Calculated properties

With rev-vdW-DF2, we obtain for the (101) surface plane of dicalcium plumbide in Pnma, no. 62 (remark: perhaps lowered by a distortion) a specific surface energy of 0.75 J m⁻².
With r²SCAN+rVV10, we obtain for the (100) surface plane of Rh4AcKAs4 in Cmmm, no. 65 a specific surface energy of 0.81 J m⁻².
Calculations on the (10-12) surface plane of PtLi in P63/mmc, no. 194 with DFT-PBE yield a specific surface energy of 1.27 J m⁻².
Calculations on the (101) surface plane of Cu2CaSi2 in I4/mmm, no. 139 with DFT-r2SCAN yield a specific surface energy of 1.29 J m⁻².